| formula | space group | system | measured | functional | remark | result |
|---|---|---|---|---|---|---|
| CsMgF3 | Pm-3m | started as I4/mcm | - | hybrid DFT (HSE06) | - | energy relative to the Pm-3m structure 0.00 meV/atom |
| triclinic C₁₄H₄Br₁₀ | No. 2 | at a pressure of 2 GPa | - | r2SCAN+D3(BJ) | - | hole mass (harmonic mean over directions) 1.993 m_e |
| C5H6N4S | P21 | - | - | DFT (LDA) | - | computed band gap 1.37 eV |
| MoPt3NiSi7 | Pmm2 | - | - | MS2 | - | density of states within about 0.4 eV of the Fermi level 0.487 states/eV per atom |
| layered perovskite strontium pyroniobate | No. 36 | -4.5% (001) biaxial strain, out-of-plane dimension fixed | unstrained Sr2Nb2O7 (layered perovskite, Cmc21): band gap = 3.9 eV | hybrid DFT (HSE06) | - | computed band gap 4.41 eV |
| hexagonal SiHBr₃ | No. 173 | at a pressure of 2 GPa | - | DFT (LDA) | - | computed smallest direct gap 4.370 eV |
| orthorhombic BaPtO₃ (barium platinate) | No. 63 | at the lattice parameters of SrPtO₃ | - | DFT (r2SCAN) | - | computed smallest direct gap 0.998 eV |
| tetragonal Cs₅AuO₂Te | No. 123 | - | - | SCAN+rVV10 | - | median energy of the optical transitions 6.026 eV |
| tetragonal W₂RuPt₉ | No. 123 | - | - | DFT (LDA) | - | volume 14.7 Å³/atom |
| monoclinic ScSb₃Se₄TeS | No. 6 | - | - | r2SCAN0 | - | computed smallest direct gap 1.727 eV |
| hexagonal VTe₂ (vanadium(IV) telluride) | No. 186 | under biaxial strain of +0.75% in the (0001) plane | - | rev-vdW-DF2 | doubtful | net magnetic moment 0.27 μB/atom |
| triclinic Sr₄As₂ClBr | No. 1 | - | - | hybrid DFT (HSE06) | - | volume 32.5 Å³/atom |
| orthorhombic Zr₃AlN | No. 63 | [001] axis strained uniaxially by -1.5% | - | HSEsol | - | computed band gap 0.00 eV |
| monoclinic PdTi₂Te₄ | No. 12 | - | - | DFT (r2SCAN) | - | volume 24.5 Å³/atom |
| monoclinic SnBiTe₃ | No. 11 | - | - | DFT (LDA) | doubtful: it includes the strain energy of another functional's geometry | formation energy -0.19 eV/atom |
| tetragonal HfTiGe₂O₈ | No. 82 | - | - | hybrid DFT (HSE06) | - | onset of strong absorption (10 per μm) 4.400 eV; reflectance at 589 nm 13.67 %; refractive index at 589 nm 2.173; extinction coefficient at 589 nm 0.000; refractive index at 193 nm 2.589; extinction coefficient at 193 nm 0.822 |